Simulation summary

Tl4CaU3O12 in Im-3m, #229 by r2SCAN → electric field gradient V_zz at Tl 3.06 ×10²¹ V/m², electric field gradient asymmetry η at the thallium nucleus 0.00, electric field gradient V_zz at Ca 0.00 ×10²¹ V/m², electric field gradient V_zz at U 29.6 ×10²¹ V/m², electric field gradient asymmetry η at the uranium nucleus 0.00
IrPdAs in P4/nmm, #129 by r2SCAN → electric field gradient V_zz at As -9.80 ×10²¹ V/m², electric field gradient asymmetry η at the arsenic nucleus 0.00, size of the As NMR quadrupolar coupling C_Q 73.7 MHz, highest NQR transition frequency for As 36.9 MHz
Nb5W2 in I4/mmm, #139 by r2SCAN → imaginary dielectric function ε_2 (interband only) at 0.5 eV 67, imaginary dielectric function ε_2 (interband only) at 0.75 eV 32, imaginary dielectric function ε_2 (interband only) at 1 eV 22, imaginary dielectric function ε_2 (interband only) at 1.25 eV 20, imaginary dielectric function ε_2 (interband only) at 1.5 eV 21, imaginary dielectric function ε_2 (interband only) at 2 eV 23
Nb3InBi5 in P6/mmm, #191 by r²SCAN+rVV10 → ρλ figure of merit along the worst transport axis 39.0 ×10⁻¹⁶ Ω m²
Ra2Cu2VF12 in P-1 by HSE06 → calculated electronic band gap 3.25 eV
NaLiZn2F6 in C2/c, #15 by r2SCAN → size of the Li NMR quadrupolar coupling C_Q 0.097 MHz, highest NQR transition frequency for Li 0.053 MHz, electric field gradient V_zz at Zn -4.56 ×10²¹ V/m², electric field gradient asymmetry η at the zinc nucleus 0.89, size of the Zn NMR quadrupolar coupling C_Q 13.5 MHz, highest NQR transition frequency for Zn 3.63 MHz
Sr2Ni in Pnma, #62 by r²SCAN+rVV10 → average volume per atom 36.3 Å^3/atom
(NH4)4HgBr6 in P4/mnc, #128 by HSE06 → calculated electronic band gap 3.23 eV
Cu5Zn4 in I4/mmm, #139 by r2SCAN → Cu 3d PDOS per atom integrated over occupied states 9.8, occupied Cu 3d band center relative to the Fermi level -3.29 eV, Zn 3d PDOS per atom integrated over occupied states 10, occupied Zn 3d band center relative to the Fermi level -7.83 eV
CaLa2Rh4As3 in P-4m2 by r2SCAN → g(E_F) 0.28 per eV per atom
Cs2As2H5 in Cc by r2SCAN → shortest H–H bond length 0.75 Å, d_NN(As–H) 1.52 Å, d_NN(Cs–H) 2.93 Å
lithium calcium germanate (Li2CaGeO4) in I-42m, #121 by r2SCAN → mean net atomic charge of Li from Bader analysis 0.89 e, mean net atomic charge of Ca from Bader analysis 1.60 e, mean net atomic charge of Ge from Bader analysis 2.40 e, mean net atomic charge of O from Bader analysis -1.45 e
Rb2AgPbBr5 in Cmc21, #36 by r²SCAN+rVV10 → mean net atomic charge of Rb from Bader analysis 0.84 e, mean net atomic charge of Ag from Bader analysis 0.46 e, mean net atomic charge of Pb from Bader analysis 1.19 e, mean net atomic charge of Br from Bader analysis -0.67 e
Tl3Sc2SbS6 in C2/m, #12 by r2SCAN → m*_DOS (electrons) 0.63 mₑ, effective density of states for electrons at T = 300 K 1.3e+19 cm⁻³, energy separation to the next conduction band 1.00 eV, m_h* 0.46 mₑ, hole DOS effective mass 0.50 mₑ, effective density of states in the valence band at 300 K 8.9e+18 cm⁻³
SrMgIn2 in Cmcm, #63 by r2SCAN → g(E_F) 0.40 per eV per atom
FeSnSbO6 in P42nm, #102 by r²SCAN+U → size of the Sb NMR quadrupolar coupling C_Q 61.1 MHz, highest NQR transition frequency for Sb 17.7 MHz